Calculated properties

[PBEsol+D3(BJ)] Ag2GaBSe4 in #82, Hg_{Ga}, 1 in 4 (remark: doubtful: it includes the strain energy of another functional's geometry): substitutional energy = 1.60 eV
[HSE12] In3Ga2Te5(001) surface in #139, 15.0 Å film: calculated energy band gap = 0.00 eV
[r2SCAN] HfZrMoIr(110) surface in #216, 9.2 Å film: surface energy γ = 2.42 J m⁻²
[MACE-MPA-0 (machine-learned potential)] ZrSnO4 in #88: average volume per atom = 11.9 A^3/atom
[r2SCAN] ZrTa2 in P63/mmc, W substituting for Ta (6-fold site), 1 in 24: lattice constant a = 5.582 Å, cell length c = 8.893 Å, average distance from the dopant site to its 6 nearest neighbors = 2.731 Å, change in average atomic volume = -0.276 %
[PBEsol] spinel FeV2O4, Cd_{V}, 1 in 8: lattice constant a = 8.360 Å, average distance from the dopant site to its 6 nearest neighbors = 2.245 Å, change in average atomic volume = 2.484 %
[HSE06] UReB4 in #65, Hf_{U}, 1 in 4: density of states within about 0.4 eV of the Fermi energy = 0.300 states/eV per atom
[PBEsol+DMFT] Nb3CrAl2C2 in #156, V_{Al} (q = 0) (12-fold site), 32-atom cell: largest long-lived d-shell local moment in the paramagnetic state = 0.421 μB, largest instantaneous d-shell magnetic moment = 2.011 μB
[r2SCAN] CaAu10Ag2 in #2, V_{Ag} (q = 0), 26-atom cell: density of states within about 0.4 eV of the Fermi energy = 0.247 states/eV per atom
[HSE03] RhSn4 in I41/acd, (110) surface, 8.9 Å film: density of states within about 0.2 eV of the Fermi energy = 0.324 states/eV per atom
[optB86b-vdW] Zr2Nb in #129, Zr_{Nb} (q = 0), 24-atom cell, Nb-rich (remark: doubtful: it includes the strain energy of another functional's geometry): E_form = 0.10 eV
[HSE06] La2BiO5 in P1, neutral O vacancy (site 4 of 5), 32-atom cell: mean outward relaxation of the nearest neighbours around the defect = 0.168 Å, maximum host-atom displacement = 0.823 Å
[r2SCAN] LiZrRhSn in F-43m, Ni substituting for Rh, 1 in 8: lattice constant a = 6.431 Å, average distance from the dopant site to its 8 nearest neighbors = 2.742 Å, change in average atomic volume = -0.519 %
[r2SCAN] NbRh(100) surface in #51, 6.8 Å film: density of states within about 0.2 eV of the Fermi energy = 1.116 states/eV per atom
[r2SCAN] WPt2Ni2(110) surface in #12, 9.5 Å film: nearest-neighbor distance averaged over all atoms = 2.513 Å, slab thickness between the outermost nuclei = 8.432 Å, minimum atomic pair distance r_min = 2.457 Å
[LDA] Mg2SnSiAs4(100) surface in #82, 15.0 Å film: valence band maximum below the vacuum level = 4.83 eV
[r2SCAN+D3(BJ)-ATM] Hf2CN in #160, B_{C}, 1 in 7: substitutional energy = 1.57 eV
[LDA] Ba2TiSnO6 in #225, Pb_{Ba}, 1 in 8: substitutional energy = 4.80 eV
[HISS] CsNiBr3 in #194: net magnetization = 0.40 μB per atom
[r2SCAN] ZrTiAs, slab model of the (100) surface, about 8 Å thick: vacuum work function = 3.71 eV
[r2SCAN+rVV10] WC-type ZrTe, Ca_{Zr}, 1 in 18: density of states within about 0.4 eV of the Fermi energy = 0.375 states/eV per atom
[PBEsol] PdIn(001) surface in #198, 5.2 Å film (remark: doubtful): density of states within about 0.2 eV of the Fermi energy = 0.548 states/eV per atom
[PBEsol] TaCu2Al(110) surface in #123, 6.1 Å film: surface energy γ = 2.05 J m⁻²
[r2SCAN+SOC] In5NP2Sb2 in R3m, (11-20) surface, 6.3 Å film (remark: doubtful: the cells may differ in a second way, such as a distortion that only some of them made, so their differences needn't come from the stated change): conduction band minimum below the vacuum level = 4.33 eV